Calculated properties

Compound & Symmetry & System & Functional & Result \\
\hline
TaRuAgAl & F-43m & - & MACE-MPA-0 (machine-learned potential) & lowest optical phonon at the zone centre (negative if imaginary) 105.5 cm⁻¹ \\
trigonal Sn₄HfS₄Se₆ & P3m1, trigonal & - & PET-OMat-S+D3(BJ) (machine-learned potential) & lowest optical phonon at the zone centre (negative if imaginary) 13.00 cm⁻¹ \\
Ag7In & Fmmm & - & HSE06 hybrid DFT & lowest optical phonon at the zone centre (negative if imaginary) 67.63 cm⁻¹ \\
orthorhombic NiCu₈In₅ & Amm2, orthorhombic & - & MACE-MPA-0 (machine-learned potential) & lowest optical phonon at the zone centre (negative if imaginary) 25.82 cm⁻¹ \\
semseyite (Pb₉Sb₈S₂₁) & - & sheared by +2.25% between the [100] and [010] axes & DFT (PBEsol) & lowest optical phonon at the zone centre (negative if imaginary) 11.28 cm⁻¹ \\
rhombohedral Li₆UO₆ & R-3m, rhombohedral & +1% [1-100] uniaxial strain & r2SCAN meta-GGA & lowest optical phonon at the zone centre (negative if imaginary) 49.82 cm⁻¹; mean electronic relative permittivity 3.036; long-wavelength refractive index (mean over directions) 1.742 \\
SrRhO3 & P63/mmc & - & MACE-MPA-0 (machine-learned potential) & lowest optical phonon at the zone centre (negative if imaginary) -117.5 cm⁻¹ \\
rhombohedral SbNi₂GaO₆ & R3, rhombohedral & - & MACE-MPA-0 (machine-learned potential) & lowest optical phonon at the zone centre (negative if imaginary) 164.3 cm⁻¹ \\